Computed values

crystal, system, method, remark, result
InAs (F-43m) with Ga on 3.12% of the In sites (5.6×10²⁰ cm⁻³), "periodic array of neutral dopants, at the undoped r2SCAN+rVV10 lattice, no spin-orbit coupling", HSE06 on r²SCAN geometries, not checked against measurements, shift of the valence band edge on doping (aligned at the host's cores) -0.006 eV; spectral weight kept by the valence band edge 99 %; share of the valence band edge on Ga 0.5 %; shift of the conduction band edge on doping (aligned at the host's cores) -0.031 eV; spectral weight kept by the conduction band edge 99 %; share of the conduction band edge on Ga 2.0 %
R3m InGaZnO₄ with Ti substituted for 4% of the Zn atoms (4.9×10²⁰ cm⁻³), "crystal with Ga and Zn in separate layers, periodic array of neutral dopants, at the undoped r2SCAN lattice, no spin-orbit coupling", LAK on r²SCAN geometries, not checked against measurements, shift of the valence band edge on doping (aligned at the host's cores) -0.021 eV; spectral weight kept by the valence band edge 82 %; share of the valence band edge on Ti 0.1 %; shift of the conduction band edge on doping (aligned at the host's cores) -0.012 eV; spectral weight kept by the conduction band edge 99 %; share of the conduction band edge on Ti 0.2 %
"GaP:Si (F-43m, [Si] = 1.5×10²¹ cm⁻³, 6.25% of the P sublattice)", "periodic array of neutral dopants, at the undoped r2SCAN lattice, no spin-orbit coupling", HSE06 on r²SCAN geometries, not checked against measurements, shift of the valence band edge on doping (aligned at the host's cores) 0.283 eV; spectral weight kept by the valence band edge 89 %; share of the valence band edge on Si 8.1 %; shift of the conduction band edge on doping (aligned at the host's cores) 0.053 eV; spectral weight kept by the conduction band edge 99 %; share of the conduction band edge on Si 1.3 %
"Y-doped InSb (F-43m, 4.5×10²⁰ cm⁻³, 3.12% of In sites substituted)", "periodic array of neutral dopants, at the undoped r2SCAN+rVV10 lattice, no spin-orbit coupling", HSE06 on r²SCAN geometries, not checked against measurements, shift of the valence band edge on doping (aligned at the host's cores) -0.066 eV; spectral weight kept by the valence band edge 97 %; share of the valence band edge on Y 2.1 %; shift of the conduction band edge on doping (aligned at the host's cores) 0.078 eV; spectral weight kept by the conduction band edge 92 %; share of the conduction band edge on Y 0.2 %
"Mg-doped GaP (F-43m, 7.7×10²⁰ cm⁻³, 3.12% of Ga sites substituted)", "periodic array of neutral dopants, at the undoped r2SCAN lattice, no spin-orbit coupling", HSE06 on r²SCAN geometries, not checked against measurements, shift of the valence band edge on doping (aligned at the host's cores) 0.086 eV; spectral weight kept by the valence band edge 97 %; share of the valence band edge on Mg 0.5 %; shift of the conduction band edge on doping (aligned at the host's cores) 0.053 eV; spectral weight kept by the conduction band edge 98 %; share of the conduction band edge on Mg 0.3 %
"Si-doped AlP (F-43m, 3.8×10²⁰ cm⁻³, 1.56% of Al sites substituted)", "periodic array of neutral dopants, at the undoped r2SCAN lattice, no spin-orbit coupling", LAK on r²SCAN geometries, not checked against measurements, shift of the valence band edge on doping (aligned at the host's cores) -0.013 eV; spectral weight kept by the valence band edge 98 %; share of the valence band edge on Si 0.1 %; shift of the conduction band edge on doping (aligned at the host's cores) -0.042 eV; spectral weight kept by the conduction band edge 97 %; share of the conduction band edge on Si 3.0 %
Si3Ge (P-4m2) with Pb on 2.08% of the Si sites (7.5×10²⁰ cm⁻³), "ordered alloy, periodic array of neutral dopants, site beside 2 Si and 2 Ge, at the undoped r2SCAN lattice, site symmetry mm2, no spin-orbit coupling", LAK on r²SCAN geometries, "not checked against measurements; another form is close in energy, and other methods may prefer it", shift of the valence band edge on doping (aligned at the host's cores) 0.063 eV; spectral weight kept by the valence band edge 95 %; share of the valence band edge on Pb 4.2 %; shift of the conduction band edge on doping (aligned at the host's cores) 0.005 eV; spectral weight kept by the conduction band edge 97 %; share of the conduction band edge on Pb 1.1 %
"AlSb:C (F-43m, [C] = 1.1×10²¹ cm⁻³, 6.25% of the Sb sublattice)", "periodic array of neutral dopants, at the undoped r2SCAN+rVV10 lattice, no spin-orbit coupling", LAK on r²SCAN geometries, not checked against measurements, shift of the valence band edge on doping (aligned at the host's cores) 0.107 eV; spectral weight kept by the valence band edge 91 %; share of the valence band edge on C 1.8 %; shift of the conduction band edge on doping (aligned at the host's cores) 0.014 eV; spectral weight kept by the conduction band edge 87 %; share of the conduction band edge on C 4.6 %
anatase TiO2 (I41/amd) with Ta on 6.25% of the Ti sites (1.8×10²¹ cm⁻³), "periodic array of neutral dopants, at the undoped r2SCAN lattice, no spin-orbit coupling", LAK on r²SCAN geometries, not checked against measurements, shift of the valence band edge on doping (aligned at the host's cores) -0.121 eV; spectral weight kept by the valence band edge 99 %; share of the valence band edge on Ta 0.2 %; shift of the conduction band edge on doping (aligned at the host's cores) 0.024 eV; spectral weight kept by the conduction band edge 99 %; share of the conduction band edge on Ta 3.1 %
"BP:Si (F-43m, [Si] = 2.7×10²¹ cm⁻³, 6.25% of the P sublattice)", "periodic array of neutral dopants, at the undoped r2SCAN lattice, no spin-orbit coupling", LAK on r²SCAN geometries, not checked against measurements, shift of the valence band edge on doping (aligned at the host's cores) 0.277 eV; spectral weight kept by the valence band edge 93 %; share of the valence band edge on Si 5.5 %; shift of the conduction band edge on doping (aligned at the host's cores) 0.136 eV; spectral weight kept by the conduction band edge 99 %; share of the conduction band edge on Si 2.2 %
Ia-3 In₂O₃ containing 1.9×10²¹ Ce atoms/cm³ in place of 6.25% of the In atoms, "periodic array of neutral dopants, site beside 6 O, at the undoped r2SCAN lattice, site symmetry 2, no spin-orbit coupling", HSE06 on r²SCAN geometries, "not checked against measurements; another form is close in energy, and other methods may prefer it; dopant states pin the Fermi level, so the carrier count is an estimate", shift of the valence band edge on doping (aligned at the host's cores) -0.039 eV; spectral weight kept by the valence band edge 81 %; share of the valence band edge on Ce 1.9 %; spin splitting of the valence band edge (minority minus majority) -0.009 eV; shift of the conduction band edge on doping (aligned at the host's cores) 0.255 eV; spectral weight kept by the conduction band edge 90 %
HfS2 (P-3m1) with Re on 2.08% of the Hf sites (3.1×10²⁰ cm⁻³), "bulk layered crystal, periodic array of neutral dopants, at the undoped r2SCAN+rVV10 lattice, no spin-orbit coupling", TASK on r²SCAN+rVV10 geometries, not checked against measurements, shift of the valence band edge on doping (aligned at the host's cores) 0.001 eV; spectral weight kept by the valence band edge 99 %; share of the valence band edge on Re 0.3 %; spin splitting of the valence band edge (minority minus majority) 0.003 eV; shift of the conduction band edge on doping (aligned at the host's cores) -0.044 eV; spectral weight kept by the conduction band edge 52 %
"AlAs:C (F-43m, [C] = 1.4×10²¹ cm⁻³, 6.25% of the As sublattice)", "periodic array of neutral dopants, at the undoped r2SCAN lattice, no spin-orbit coupling", LAK on r²SCAN geometries, not checked against measurements, shift of the valence band edge on doping (aligned at the host's cores) 0.134 eV; spectral weight kept by the valence band edge 96 %; share of the valence band edge on C 3.1 %; shift of the conduction band edge on doping (aligned at the host's cores) 0.050 eV; spectral weight kept by the conduction band edge 93 %; share of the conduction band edge on C 2.4 %
InN (P63mc) with Si on 6.25% of the In sites (2.0×10²¹ cm⁻³), "periodic array of neutral dopants, at the undoped r2SCAN lattice, no spin-orbit coupling", r2SCAN meta-GGA, not checked against measurements, shift of the valence band edge on doping (aligned at the host's cores) -0.037 eV; spectral weight kept by the valence band edge 77 %; share of the valence band edge on Si 0.2 %
"Sn-doped GaP (F-43m, 3.9×10²⁰ cm⁻³, 1.56% of Ga sites substituted)", "periodic array of neutral dopants, at the undoped r2SCAN lattice, no spin-orbit coupling", LAK on r²SCAN geometries, not checked against measurements, shift of the valence band edge on doping (aligned at the host's cores) -0.019 eV; spectral weight kept by the valence band edge 100 %; share of the valence band edge on Sn 0.3 %; shift of the conduction band edge on doping (aligned at the host's cores) -0.047 eV; spectral weight kept by the conduction band edge 95 %; share of the conduction band edge on Sn 5.2 %
"Zn-substituted GaAlAs₂ (P-4m2, 3.12% of Ga atoms replaced, dopant density 3.4×10²⁰ cm⁻³)", "ordered alloy, periodic array of neutral dopants, at the undoped r2SCAN lattice, no spin-orbit coupling", LAK on r²SCAN geometries, not checked against measurements, shift of the valence band edge on doping (aligned at the host's cores) 0.061 eV; spectral weight kept by the valence band edge 94 %; share of the valence band edge on Zn 2.1 %; shift of the conduction band edge on doping (aligned at the host's cores) 0.038 eV; spectral weight kept by the conduction band edge 97 %; share of the conduction band edge on Zn 0.3 %
MgZnO2 (Pmc21) with Hf on 6.25% of the Zn sites (1.3×10²¹ cm⁻³), "ordered alloy, periodic array of neutral dopants, at the undoped r2SCAN lattice, no spin-orbit coupling", LAK on r²SCAN geometries, not checked against measurements, shift of the valence band edge on doping (aligned at the host's cores) -0.060 eV; spectral weight kept by the valence band edge 81 %; share of the valence band edge on Hf 0.1 %
"Se-doped InSb (F-43m, 2.3×10²⁰ cm⁻³, 1.56% of Sb sites substituted)", "periodic array of neutral dopants, at the undoped r2SCAN+rVV10 lattice, no spin-orbit coupling", LAK on r²SCAN geometries, not checked against measurements, shift of the valence band edge on doping (aligned at the host's cores) -0.030 eV; spectral weight kept by the valence band edge 98 %; share of the valence band edge on Se 0.4 %; shift of the conduction band edge on doping (aligned at the host's cores) -0.107 eV; spectral weight kept by the conduction band edge 90 %; share of the conduction band edge on Se 1.4 %
"SiC (polytype 4H, P63mc) with 3.8×10²⁰ cm⁻³ of In impurities at 0.781% occupancy of the C sublattice", "periodic array of neutral dopants, site beside 4 Si (hexagonal), at the undoped r2SCAN lattice, site symmetry 3m, no spin-orbit coupling", TASK on r²SCAN geometries, "not checked against measurements; another form is close in energy, and other methods may prefer it", shift of the valence band edge on doping (aligned at the host's cores) -0.043 eV; spectral weight kept by the valence band edge 88 %; share of the valence band edge on In 0.2 %; spin splitting of the valence band edge (minority minus majority) 0.003 eV; shift of the conduction band edge on doping (aligned at the host's cores) -0.003 eV; spectral weight kept by the conduction band edge 96 %
InGaZnO4 (R3m) with Ta on 11.1% of the Zn sites (1.4×10²¹ cm⁻³), "crystal with Ga and Zn in separate layers, periodic array of neutral dopants, at the undoped r2SCAN lattice, site symmetry m, no spin-orbit coupling", LAK on r²SCAN geometries, "not checked against measurements; another form is close in energy, and other methods may prefer it", shift of the valence band edge on doping (aligned at the host's cores) -0.202 eV; spectral weight kept by the valence band edge 65 %; share of the valence band edge on Ta 0.3 %; spin splitting of the valence band edge (minority minus majority) 0.003 eV; shift of the conduction band edge on doping (aligned at the host's cores) -0.058 eV; spectral weight kept by the conduction band edge 99 %
"Na-doped ZnSe (F-43m, 3.4×10²⁰ cm⁻³, 1.56% of Zn sites substituted)", "periodic array of neutral dopants, at the undoped r2SCAN lattice, no spin-orbit coupling", LAK on r²SCAN geometries, not checked against measurements, shift of the valence band edge on doping (aligned at the host's cores) 0.054 eV; spectral weight kept by the valence band edge 91 %; share of the valence band edge on Na 0.1 %; shift of the conduction band edge on doping (aligned at the host's cores) 0.048 eV; spectral weight kept by the conduction band edge 98 %; share of the conduction band edge on Na 0.1 %
V-doped 2H-MoTe₂ (P63/mmc) with 4.17% of Mo sites substituted (5.4×10²⁰ cm⁻³), "bulk layered crystal, periodic array of neutral dopants, at the undoped r2SCAN+rVV10 lattice, no spin-orbit coupling", r²SCAN on r²SCAN+rVV10 geometries, not checked against measurements, shift of the valence band edge on doping (aligned at the host's cores) 0.056 eV; spectral weight kept by the valence band edge 95 %; share of the valence band edge on V 5.5 %; shift of the conduction band edge on doping (aligned at the host's cores) 0.026 eV; spectral weight kept by the conduction band edge 99 %; share of the conduction band edge on V 2.3 %
Si3Ge (P-4m2) with Sn on 0.521% of the Si sites (1.9×10²⁰ cm⁻³), "ordered alloy, periodic array of neutral dopants, site beside 2 Si and 2 Ge, at the undoped r2SCAN lattice, site symmetry mm2, no spin-orbit coupling", LAK on r²SCAN geometries, "not checked against measurements; another form is close in energy, and other methods may prefer it", shift of the valence band edge on doping (aligned at the host's cores) 0.010 eV; spectral weight kept by the valence band edge 99 %; share of the valence band edge on Sn 1.2 %; shift of the conduction band edge on doping (aligned at the host's cores) -0.001 eV; spectral weight kept by the conduction band edge 100 %; share of the conduction band edge on Sn 0.5 %
"Bi-substituted Si₃Ge (P-4m2, 1.04% of Si atoms replaced, dopant density 3.8×10²⁰ cm⁻³)", "ordered alloy, periodic array of neutral dopants, site beside 2 Si and 2 Ge, at the undoped r2SCAN lattice, site symmetry mm2, no spin-orbit coupling", TASK on r²SCAN geometries, "not checked against measurements; another form is close in energy, and other methods may prefer it", shift of the valence band edge on doping (aligned at the host's cores) -0.015 eV; spectral weight kept by the valence band edge 99 %; share of the valence band edge on Bi 1.4 %; shift of the conduction band edge on doping (aligned at the host's cores) -0.038 eV; spectral weight kept by the conduction band edge 99 %; share of the conduction band edge on Bi 0.9 %